Computed values

With HSE, we obtain for monoclinic Zr₄AsSe₅ (space group C2/m, monoclinic) (remark: doubtful: it includes the strain energy of another functional's geometry) a heat of formation of -1.5 eV/atom.

Calculations on a neutral Ba vacancy defect (Vac_Ba) in orthorhombic ordered Ba₀.₅Sr₀.₅Ge (space group Pmc2₁, orthorhombic) (32-atom simulation cell) with r²SCAN yield an electronic DOS in a window of about ±0.4 eV centered on the Fermi energy of 0.318 states/eV per atom.

With r²SCAN, we obtain for a (101̄0)-oriented hexagonal NiCo₅ surface (space group P6̄2m, hexagonal) (d_slab = 7.4 Å) an electronic DOS in a window of about ±0.2 eV centered on the Fermi energy of 0.828 states/eV per atom and a maximum site-projected spin moment of 2.112 μB.

Calculations on Ta substituting for Sn in D019 Ti3Sn (space group P63/mmc) (1 in 6) with r²SCAN yield an a of 5.885 Å, a lattice parameter c of 4.765 Å, a mean distance between the dopant and its 12 nearest neighbours of 2.884 Å and a relative change in volume per atom of 0.187 %.

Calculations on tetragonal ScGeSe (space group P4/nmm, tetragonal) with GGA-PBEsol yield an elastic stiffness coefficient c33 of 136.9 GPa, an elastic stiffness coefficient c44 of 40.02 GPa and a Poisson's ratio (Voigt–Reuss–Hill average) of 0.235.

Calculations on Co substituting for Li (site 2 of 5) in Li4WO5 (space group P-1) (1 in 16) with HSE (remark: doubtful: it includes the strain energy of another functional's geometry) yield a ΔE_sub of 2.7 eV.

With HSE, we obtain for the (010) surface of SrCaZnAs2 (space group Cmc21) (8.2 Å film) a surface energy σ of 0.8 J/m^2.

With HSE, we obtain for a neutral Sb-on-Al antisite (Sb_Al) (next to 2 As and 2 Sb) in tetragonal Al₃AsSb₂ (space group I4̄m2, tetragonal) (54-atom cell, chemical potentials of the pure elements) (remark: doubtful: it includes the strain energy of another functional's geometry) a defect formation enthalpy ΔHf of 2.1 eV.

Calculations on a neutral Te vacancy defect (Vac_Te) (3-fold site) in triclinic MnCsTe₂ (space group P1̄, triclinic) (32-atom simulation cell) with N12 (remark: doubtful: the moment doesn't fit the electron count, so bands are partly filled on this k-mesh) yield a total magnetization of the cell of 1.401 μB and a maximum site-projected spin moment of 3.897 μB.

Calculations on the (001) surface of AlSiP3 (space group Pnma) (12.1 Å film) with PET-OMAD-S (machine-learned potential) yield a surface energy σ of 0.8 J/m^2.

With GGA-PBEsol, we obtain for a (100)-oriented orthorhombic ordered Cs₀.₅Li₀.₅I surface (space group Immm, orthorhombic) (d_slab = 11.7 Å) a surface energy σ of 0.2 J/m^2.

Calculations on the (010) surface of Pd2Au3Sn2 (space group C2/m) (8.7 Å film) with r²SCAN yield an E_vac − EF of 4.6 eV.

With r2SCAN+D4+SOC, we obtain for Bi substituting for Se in MgCd3Se4 (space group P-43m) (1 in 16) (remark: doubtful: it includes the strain energy of another functional's geometry) a ΔE_sub of 3.1 eV.

Calculations on monoclinic ordered In₀.₈Al₀.₁Ga₀.₁P₀.₄Sb₀.₆ (space group C2, monoclinic) with r²SCAN yield a density of 5.189 g/cm³, an average distance from each atom to its closest neighbor of 2.660 Å, an a of 6.212 Å, a b-axis lattice constant of 31.01 Å, a lattice parameter c of 6.213 Å and a β (conventional cell) of 90.28 °.

Calculations on a (010)-oriented orthorhombic ZnSiO₃ surface (space group Pnc2, orthorhombic) (d_slab = 3.6 Å) with optB88-vdW (remark: doubtful: it includes the strain energy of another functional's geometry) yield a surface energy σ of 1.6 J/m^2.

With r²SCAN, we obtain for Sc substituting for Y in CaYPd5Si2 (space group P4/mmm) (1 in 4) a ΔE_sub of 0.7 eV.

With r2SCAN-L, we obtain for TaNbW2 (space group F-43m) an electronic DOS in a window of about ±0.4 eV centered on the Fermi energy of 0.767 states/eV per atom.

Calculations on a neutral Br-on-Mn antisite (Br_Mn) in tetragonal MnRbCl₂Br (space group I4/mcm, tetragonal) (40-atom cell, chemical potentials of the pure elements) with DFT-LDA (remark: doubtful: it includes the strain energy of another functional's geometry) yield a defect formation enthalpy ΔHf of 2.2 eV.

With GGA-PBEsol, we obtain for Ti substituting for Ta (next to 5 Ru and 3 Ta) in Ta2Ru (space group P-3m1) (1 in 24) an electronic DOS in a window of about ±0.4 eV centered on the Fermi energy of 0.500 states/eV per atom.

Calculations on a neutral C interstitial in Sr2CuNi3Sb4 (space group P-4m2) (30-atom cell) with MS-B86bl yield an electronic DOS in a window of about ±0.4 eV centered on the Fermi energy of 0.442 states/eV per atom.

With r²SCAN, we obtain for cubic MnSrBa₂S₆ (space group Fm3̄m, cubic) a net spin moment of 0.4 Bohr magnetons per atom.

With GGA-PBEsol, we obtain for LaRuIn4 (space group Pmma) a calculated electronic band gap of 0.0 eV.

Calculations on a neutral Ga-on-Ni antisite (Ga_Ni) (site 1 of 3) in tetragonal Ga₃Ni₄Y₂Si (space group P4̄m2, tetragonal) (30-atom simulation cell) with r²SCAN yield an electronic DOS in a window of about ±0.4 eV centered on the Fermi energy of 0.541 states/eV per atom.

Calculations on orthorhombic MgBaF₄ (space group Cmcm, orthorhombic) with HSE yield an a of 4.171 Å, a b-axis lattice constant of 14.55 Å, a lattice parameter c of 5.758 Å, a density of 4.515 g/cm³, an average distance from each atom to its closest neighbor of 2.083 Å and a minimum nearest-neighbour distance of 1.941 Å. As measured, MgBaF4 (orthorhombic, Cmc21) has a density of 4.539 g/cm³ (293 K, X-ray density).